RbScZr2O2N2 (space group P63mc, hexagonal) by DFT-r2SCAN -> shear elastic modulus 95 GPa, modulus of elasticity 238 GPa
NiZn2 (30-32) (space group P-62m, hexagonal), without spin polarization by DFT-r2SCAN -> surface formation energy 1.39 J/m²
Ir5Be3Si2 (space group R-3m, rhombohedral) by DFT-r2SCAN -> bulk elastic modulus 289 GPa
Co2VN3 (space group Imm2, orthorhombic) by DFT-r2SCAN -> maximum local magnetic moment 1.90 μ_B, saturation magnetisation μ_0M_s 0.00 T, abs((N_↑ − N_↓)/(N_↑ + N_↓)) at EF 0.00 %, energetic preference for ferromagnetism over the lowest-lying alternative ordering -117 meV per magnetic atom
NaCa4GaAs2Te3 (space group P21/c, monoclinic), neutral missing Te atom (v_Te) by r²SCAN+rVV10 -> M_tot(with vacancy) − M_tot(pristine) 0.00 μ_B
Mo2GeN (space group P-6m2, hexagonal) by DFT-r2SCAN -> formation enthalpy -0.15 eV/atom
Nb2CSe2 (space group P-3m1, trigonal) by DFT-r2SCAN -> shear elastic modulus 38 GPa, modulus of elasticity 92 GPa
Ag2MgSiSe4 (space group I-42m) by HSEsol -> calculated minimum direct band gap 1.79 eV, calculated E_gap with SO coupling 1.71 eV, density 4.95 g/cm³, formation energy with respect to competing phases 30 meV atom⁻¹